Calculated properties

| crystal | system | theory | remark | result |
|---|---|---|---|---|
| amorphous In-Ga-Zn oxide (In:Ga:Zn = 3:2:1) | In atom (with a share of the trapped electrons; neighbours O at 2.11, 2.18 and 2.21 Å; nearest metal In at 2.88 Å; 1.95 Å from the defect) at an O vacancy holding one H (charge -1; as H on metal; the missing O was bonded to 3 In; nearest metals In at 1.9 Å, In at 2.0 Å, In at 2.4 Å, In at 3.0 Å and Ga at 3.5 Å) | HSE06 on r2SCAN geometries | such values missed their lab check, which had only other elements; a learned potential made the glass; metals trap two of the electrons, and in HSE06 such forms are almost never as stable as charge +1 | C_Q (e²qQ/h) of ¹¹⁵In 338 MHz; electric field gradient asymmetry parameter 0.40 |
| amorphous In-Zn mixed oxide with a molar In-to-Zn ratio of 5:1 | In atom (bonded to 5 O at 2.07 to 2.16 Å), non-defective cell, melt-quench realization 3 | HSE06 on r2SCAN geometries | such values missed their lab check, which had only other elements; a learned potential made the glass | C_Q (e²qQ/h) of ¹¹⁵In 259 MHz |
| amorphous In-Zn oxide (In:Zn = 2:1) | In atom (bonded to 6 O; 2.75 Å from the defect) at interstitial H (charge -1; as a hydroxyl; nearest metals Zn at 2.4 Å, In at 2.5 Å, Zn at 2.6 Å, In at 2.8 Å and In at 3.1 Å) | r2SCAN meta-GGA | such values missed their lab check, which had only other elements; a learned potential made the glass; metals trap two of the electrons, and in HSE06 such forms are almost never as stable as charge +1; includes a lasting rearrangement of the glass; the sign means little, as η is near 1 | C_Q (e²qQ/h) of ¹¹⁵In -152 MHz; electric field gradient asymmetry parameter 0.97 |
| amorphous In-Ga mixed oxide with a molar In-to-Ga ratio of 2:1 | In atom (bonded to 5 O and 1 H; to 6 O without the defect; 2.08 Å from the defect) at an O vacancy holding one H (charge +1; as H on metal; the missing O was bonded to 4 In; nearest metals In at 2.1 Å, In at 2.1 Å, In at 2.4 Å, In at 2.5 Å and Ga at 3.4 Å) | LAK on r2SCAN geometries | such values missed their lab check, which had only other elements; a learned potential made the glass | C_Q (e²qQ/h) of ¹¹⁵In -262 MHz |